Simulation summary

Ba2O6SrW (space group C2/m, no. 12), Vac_O, 8j, frac. coords. 0.04 0.27 0.32 | r2SCAN with HSE06 band edges (remark: further charges may be stable) | trap level Et − Ev (+2/+1): 3.44 eV | trap depth Ec − Et (+2/+1): 0.86 eV
CdMg2O3 (space group P-3m1, no. 164), Li_Cd | DD-RSH-CAM | trap level Et − Ev (+1/-1): 1.54 eV | trap depth Ec − Et (+1/-1): 3.45 eV
Y5Zr3N8 (space group R-3m), (01-12) surface, ending in Y3ZrN4 over Y2Zr2N4 | r2SCAN | work function φ: 1.6 eV
Ge2Ru2Tb (space group I4/mmm, no. 139), (101) facet, terminated by half a plane of Tb, with Ru beneath | r2SCAN | isotropic part of the surface stress tensor (positive for tension): 0.4 N/m
Ba2H3I (space group P-3m1, no. 164), (0001) facet, terminated by half a plane of I, with Ba beneath, from the bulk band edges | r2SCAN | VBM depth below vacuum: 5.3 eV
AsBiO3 (space group P2_1/c, no. 14) | r2SCAN+rVV10 | layer exfoliation energy: 35.7 meV/Å^2 | energy cost per atom of exfoliating a layer: 87 meV/atom | E_exf (unrelaxed layer): 47.3 meV/Å^2
alpha-quartz O2Si, Zr_Si-B_Si complex | HSE06 (remark: the host may rearrange around B_Si–Zr_Si(+1); shallow levels aren't counted) | most positive stable net charge: 1 e
wurtzite AlN, migration of the Cl interstitial, -1 charge state | RPA+ on HSE06's orbitals (remark: r2SCAN's barrier changed by +0.32 eV from the smaller supercell to the larger, so it may not be converged in the cell's size; r2SCAN's value in the smaller cell, where this and the later corrections are taken, differs from the larger cell's by 0.33 eV; this method missed its lab check) | migration barrier in the (0 0 1) plane: 1.22 eV
CoZr2 (space group I4/mcm, no. 140), (211) facet, Co-terminated, with Zr beneath | r2SCAN | local magnetic moment of the topmost Co atoms: 1.35 μB
CN2Sc6 (space group C2/m, no. 12), interchange of one C atom and one N atom, charge: 0 | r2SCAN | ΔE for site exchange of a nearby atom pair: -0.08 eV
wurtzite GaN (space group P63mc), C on N's site next to Cd on Ga's site | HSE06 (remark: C_N–Cd_Ga(+4) may not be converged; shallow levels aren't counted) | most positive stable net charge: 4 e
NbPRu (space group Pnma, no. 62), (001) facet, Nb-terminated, with P beneath | r2SCAN | work function φ: 4.0 eV
CrB-type CaSi (space group Cmcm), (010) surface, ending in Ca over Si | r2SCAN | outward relaxation of surface Ca atoms relative to the slab center: -0.07 Å
O9Sc2Se3 (space group P6_3/m, no. 176), C_O, 12i site at (0.17, 0.75, 0.58) | HSE06 (remark: further charges may be stable) | trap level Et − Ev (0/-2): 3.94 eV | trap depth Ec − Et (0/-2): 1.77 eV
Ca6HfO8 (space group Fm-3m, no. 225), Vac_Ca | r2SCAN with HSE06 band edges | number of unpaired electrons per defect of charge +1: 1 | number of unpaired electrons per defect of charge 0: 0.00 | number of unpaired electrons per defect of charge -1: 1 | number of unpaired electrons per defect of charge -2: 0.00
Cd3O2S (space group Cc, no. 9), O_i | HSE06 | trap level Et − Ev (+2/+1): 0.07 eV | trap depth Ec − Et (+2/+1): 1.08 eV | trap level Et − Ev (+1/0): 0.67 eV | trap depth Ec − Et (+1/0): 0.48 eV
zinc-blende GaP, migration of the Br interstitial, -1 charge state | CCSD(T) embedded in RPA+ (remark: The lowest form's or the saddle's largest moves, in the smaller cell and then in HSE06, add up to over 0.8 Å, so HSE06's value is less sure; In earlier runs, with structures that HSE06 relaxed itself, its barrier was 1.02 eV, so r2SCAN's may not suit this or the later methods; not checked against measurements) | Em (3D): 1.22 eV
Pt2S6Sn (space group C2/m, no. 12), Vac_Sn | r2SCAN+rVV10 with HSE06 band edges (remark: further charges may be stable) | photoluminescence linewidth at 300 K for recombination of a valence-band hole with the defect in charge state -2: 0.23 eV
rock-salt SSr (space group Fm-3m, no. 225), H_i, Δμ at the growth limit of lowest defect ΔHf | r2SCAN+rVV10 with HSE06 band edges | formation energy (charge +1, Fermi level at VBM): 0.02 eV | formation energy (charge 0, Fermi level at VBM): 2.64 eV | formation energy (charge -1, Fermi level at VBM): 4.36 eV
BeCu2SiTe4 (space group I-42m, no. 121), P_Si | r2SCAN+rVV10 with HSE06 band edges | trap level Et − Ev (+1/0): 0.17 eV | trap depth Ec − Et (+1/0): 0.65 eV | trap level Et − Ev (0/-1): 0.56 eV | trap depth Ec − Et (0/-1): 0.25 eV
4H-SZn, F_S, on the 2b lattice site, (x, y, z) = (1/3, 2/3, 0.44) | r2SCAN with HSE06 band edges | trap level Et − Ev (+1/-1): 2.56 eV | trap depth Ec − Et (+1/-1): 0.84 eV
hafnon (HfO4Si), H_i-La_Hf complex | PBE0 | Eb for (La_Hf–H_i)⁺² formed from La_Hf⁺¹ + H_i⁺¹ (energy released on pairing): 0.14 eV | Eb for (La_Hf–H_i)⁺¹ formed from La_Hf⁰ + H_i⁺¹ (energy released on pairing): 0.27 eV | Eb for (La_Hf–H_i)⁰ formed from La_Hf⁻¹ + H_i⁺¹ (energy released on pairing): 0.51 eV | Eb for (La_Hf–H_i)⁻² formed from La_Hf⁻¹ + H_i⁻¹ (energy released on pairing): -0.06 eV
Cu2Lu (space group Imma, no. 74), (011) facet, Cu-terminated, with LuCu beneath | r2SCAN | isotropic part of the surface stress tensor (positive for tension): 0.7 N/m
InAl3P4 (space group P-43m), Ce on In's site, in the growth that favours it most | r2SCAN with HSE06 band edges | formation energy (charge +2, Fermi level at VBM): 2.27 eV | formation energy (charge +1, Fermi level at VBM): 2.02 eV | formation energy (charge 0, Fermi level at VBM): 2.60 eV | formation energy (charge -1, Fermi level at VBM): 5.36 eV
CdGa4Sb4Se (space group R3m, no. 160), Vac_Sb, Wyckoff site 3a, (x, y, z) = (0, 0, 0.95), atomic chemical potentials minimizing the defect formation energy | r2SCAN+rVV10 with HSE06 band edges (remark: further charges may be stable) | defect formation energy at mid-gap: 2.00 eV
rhombohedral Br3Cr, (0001) facet, terminated by 3 Br, with 2 Cr beneath, from the bulk band edges | r2SCAN+U+rVV10 | electron affinity: 5.0 eV
Sm3Ir2Si2 (space group Cmcm), (010) surface, ending in 2 Sm over Ir | r2SCAN | isotropic part of the surface stress tensor (positive for tension): 0.8 N/m
4H-CSi (space group P6_3mc, no. 186), P_C, site 2a: 0 0 0.19 | HSE06 (remark: further charges may be stable) | trap depth Ec − Et (+1/0): 0.05 eV [experimental value: CSi (4H, P63mc): defect level below the conduction band 60 meV, or 0.06 eV (for P, donor, hexagonal site)]
Ba3Bi2O7 (space group I4/mmm), (103) surface, ending in half a plane of O over Ba | r2SCAN | γ_surf: 0.7 J m⁻²
O3Sb2 (space group Pccn, no. 56), (100) facet, Sb-terminated, with O beneath, from the bulk band edges | r2SCAN | VBM depth below vacuum: 5.3 eV
BiCa2O6V (space group Cmc2_1, no. 36), (130) facet, CaO-terminated, with O beneath | r2SCAN | energy of occupied surface states above the valence band maximum: 0.29 eV | isotropic part of the surface stress tensor (positive for tension): -0.3 N/m
As4Ga2MgSn (space group I-42m, no. 121), O_As, Δμ at the growth limit of lowest defect ΔHf | r2SCAN+rVV10 with HSE06 band edges | defect formation energy at mid-gap: 3.10 eV